First-principles data

a free-standing (101) film of 6 cation layers cut from tetragonal (P42/nmc) ZrO2, indexed on a 3.6 × 3.6 × 5.2 Å cell, bare, doped with 1 Ce for Zr per 45 Å² cell, dopants in the outermost cation layer / r2SCAN+rVV10 (remark: not checked against measurements) / average ECN of Ce 6.5 / average bond length d_avg at the Ce site 2.312 Å / mean Bader charge qB of cerium 2.39 e / mean change in the vectors of bonds distant from the dopant sites 0.02 Å